Calculated properties

Compound  Symmetry  Case  Functional  Remark  Result
TaW₂MoSe₈  Cm  -  optB88-vdW  doubtful: it includes the strain energy of another functional's geometry  formation energy from the elements -0.57 eV atom⁻¹
SnGeTe₂  Cm  -  r²SCAN  -  formation energy from the elements -0.14 eV atom⁻¹
BaSr3O4  Amm2  -  optPBE-vdW  -  average volume per atom 24.2 Å³ per atom
Ti₅CN₄  I4/mmm  neutral Ti monovacancy (next to 4 C and 2 N), supercell of 50 atoms  r²SCAN  -  mean density of states in a window of roughly ±0.4 eV centred on EF 0.343 states/eV per atom
Sc₄PAsSb₂  P2/m  Te replacing As, substituted fraction x = 1/4  LDA  -  mean density of states in a window of roughly ±0.4 eV centred on EF 0.259 states/eV per atom
MgSc₂Au₄In (112̄0) surface  R3̄m  4.7 Å thick  PET-OMAD-S (machine-learned potential)  -  surface energy σ 1.07 J/m^2
In₈Sn₃ (110) surface  C2/m  13.0 Å thick  WC  -  work function 3.80 eV
MgSc₂In  Pmmm  -  AM05  -  mean density of states in a window of roughly ±0.4 eV centred on EF 0.967 states/eV per atom
Co₅Pt₄ (100) surface  I4/mmm  7.8 Å thick  HSE06  -  maximum atom-resolved spin moment 2.362 Bohr magnetons
TiFe₂Rh (110) surface  F4̄3m  8.3 Å thick  SCAN+rVV10  doubtful  mean density of states in a window of roughly ±0.2 eV centred on EF 0.661 states/eV per atom; spin polarisation in the vicinity of the Fermi level -18.86 %; maximum atom-resolved spin moment 3.146 Bohr magnetons
In6GaAlP8  R3m  neutral P vacancy (site 4 of 8), 48-atom cell, from the pure elements  r2SCAN+D3(BJ)-ATM  -  ΔEf 4.05 eV
theta-manganese mononitride  -  Cd replacing Mn, substituted fraction x = 1/16  PBEsol  -  mean density of states in a window of roughly ±0.4 eV centred on EF 0.484 states/eV per atom; spin polarisation in the vicinity of the Fermi level 4.76 %; net spin magnetization integrated over the cell 4.553 Bohr magnetons; maximum atom-resolved spin moment 2.879 Bohr magnetons
B2 VRu  Pm3̄m  Cr replacing vanadium, substituted fraction x = 1/16  r²SCAN  -  unit-cell edge length a 2.997 Å; average distance from the dopant site to its 8 nearest neighbors 2.658 Å; relative change in mean atomic volume 1.031 %
Sc₄Rh₂CuZn  R3̄m  -  SG4  -  mean density of states in a window of roughly ±0.2 eV centred on EF 0.651 states/eV per atom
LaPtPdAl₂ (100) surface  P4/nmm  4.4 Å thick  HSE06  doubtful: it includes the strain energy of another functional's geometry  surface energy σ 1.26 J/m^2
CdSnAt₄  P2₁/m  -  rVV10  -  compression modulus 19 GPa